Simulation summary

## KAg<sub>2</sub>AsCl<sub>6</sub> (space group R-3)
PET-MAD-S 1.6 (machine-learned potential) results
cell volume per atom: 29 Å³/atom